Within r2SCAN meta-GGA, the (311) face of Mo4GaTe4Se4 in F-43m, #216 (TeSe termination above Ga) is found to have a work function Φ of 5.04 eV.